a regular Al-O bond near the interface of amorphous Al2O3 on bixbyite In2O3(001), 0.4 Å into the amorphous Al2O3 from interface 1, total charge 0, reaction: Al-O + H2 → Al-H + H-O; r2SCAN + transition-state theory with a kT/h prefactor (remark: one path at one site in one model; the bonds that change differ from those named; not checked against measurements); log10 of the zero-point-corrected forward rate per second (at 125 °C) -2.5; log10 of the zero-point-corrected forward rate per second (at 400 °C) 4.0
Zn substituting for Ni at the Σ3 (112)[1-10] symmetric tilt grain boundary in CsCl-type NiAl, one solute atom per 0.80 nm²; DFT-PBEsol (remark: not checked against measurements); segregation energy from a substitutional site in bulk NiAl (negative if bound) (most stable site) -0.33 eV
non-crystalline In–Ga–Zn oxide with [In]:[Ga]:[Zn] = 10:1:1, Ga atom (bonded to 4 O; 2.85 Å from the defect) at interstitial H (charge -1; as a hydroxyl; nearest metals In at 2.5 Å, In at 2.8 Å, In at 2.8 Å, Ga at 2.8 Å and Zn at 2.9 Å); LAK on r2SCAN geometries (remark: such values missed their lab check; a learned potential made the glass; it may ionize in a larger cell; metals trap two of the electrons, and in HSE06 such forms are almost never as stable as charge +1; includes a lasting rearrangement of the glass; the sign means little, as η is near 1); quadrupole coupling C_Q of ⁷¹Ga -21.7 MHz
TaSi2(10-12) slab with one Cu atom substituted at the Ta site 0.8 Å below its Si-terminated surface; BEEF-vdW on rescaled rev-vdW-DF2 geometries (remark: the same calculation in rev-vdW-DF2 missed its lab check on pure metals); substitution energy (Cu taken from solid Cu, Ta returned to solid Ta) 1.58 eV; segregation energy (from the like site 4.2 Å deep, negative if this site is favored) -1.81 eV